Calculations on Co₂GaO₇Sr₂Y in Ima2, No. 46 with r²SCAN+U yield a first-order pressure coefficient of the electronic gap of -23.6 meV/GPa, a computed volumetric deformation potential of the energy gap of 2.65 eV, a computed direct-gap volume deformation potential aV of -0.25 eV, a logarithmic volume derivative of the magnetic moment of 0.19 and a bulk modulus of 112 GPa. With r2SCAN, we obtain for Na₃LiMo₂O₈·6H₂O in R3c, No. 161 a first-order pressure coefficient of the electronic gap of -4.4 meV/GPa, a computed volumetric deformation potential of the energy gap of 0.14 eV, a computed direct-gap volume deformation potential aV of 0.23 eV and a bulk modulus of 31.3 GPa. Calculations on Ba₂InTe₅Y in Cmc2₁, No. 36 with r²SCAN+rVV10 yield a first-order pressure coefficient of the electronic gap of -29.2 meV/GPa, a computed volumetric deformation potential of the energy gap of 0.94 eV, a computed direct-gap volume deformation potential aV of 0.94 eV and a bulk modulus of 32.2 GPa. Calculations on Ag₂Cs₄PSb in Amm2, No. 38 with r²SCAN+rVV10 yield a first-order pressure coefficient of the electronic gap of -74.4 meV/GPa, a computed volumetric deformation potential of the energy gap of 1.40 eV, a computed direct-gap volume deformation potential aV of 0.83 eV and a bulk modulus of 18.8 GPa. Calculations on Fe₁₃O₁₅ in P1̄, No. 2 with r²SCAN+U yield a first-order pressure coefficient of the electronic gap of -13.3 meV/GPa, a computed volumetric deformation potential of the energy gap of 2.04 eV, a computed direct-gap volume deformation potential aV of 1.80 eV, a logarithmic volume derivative of the magnetic moment of 0.09 and a bulk modulus of 153 GPa. With r²SCAN+U, we obtain for F₇Tl₃W in R3m, No. 160 a first-order pressure coefficient of the electronic gap of 60.6 meV/GPa, a computed volumetric deformation potential of the energy gap of -1.94 eV, a computed direct-gap volume deformation potential aV of -2.99 eV, a logarithmic volume derivative of the magnetic moment of 0.01 and a bulk modulus of 32.0 GPa. Calculations on In7RhGeO8 in F-43m with r2SCAN yield a first-order pressure coefficient of the electronic gap of 22.8 meV/GPa, a computed volumetric deformation potential of the energy gap of -2.94 eV, a computed direct-gap volume deformation potential aV of -2.79 eV and a bulk modulus of 129 GPa. With r2SCAN, we obtain for Ba8Sr3CaW4O24 in P-1 a first-order pressure coefficient of the electronic gap of 12.4 meV/GPa, a computed volumetric deformation potential of the energy gap of -1.41 eV and a bulk modulus of 113 GPa. With r2SCAN, we obtain for AgBaErS₃ in C2/m, No. 12 (remark: 4f levels left out) a first-order pressure coefficient of the electronic gap of -47.2 meV/GPa, a computed volumetric deformation potential of the energy gap of 2.95 eV, a computed direct-gap volume deformation potential aV of 2.87 eV and a bulk modulus of 62.5 GPa. With r²SCAN+U, we obtain for Ni₉O₁₀ in P1̄, No. 2 a first-order pressure coefficient of the electronic gap of -1.3 meV/GPa, a computed volumetric deformation potential of the energy gap of 0.24 eV, a computed direct-gap volume deformation potential aV of 0.14 eV, a logarithmic volume derivative of the magnetic moment of 0.30 and a bulk modulus of 188 GPa. With r2SCAN, we obtain for Ca₃P₁₄Si₈ in P2₁/c, No. 14 a first-order pressure coefficient of the electronic gap of -45.7 meV/GPa, a computed volumetric deformation potential of the energy gap of 2.46 eV, a computed direct-gap volume deformation potential aV of 0.64 eV and a bulk modulus of 53.8 GPa. With r2SCAN, we obtain for ordered Mg₀.₅Cd₀.₅O in R3̄m, No. 166 a first-order pressure coefficient of the electronic gap of 28.3 meV/GPa, a computed volumetric deformation potential of the energy gap of -4.36 eV, a computed direct-gap volume deformation potential aV of -5.49 eV and a bulk modulus of 154 GPa.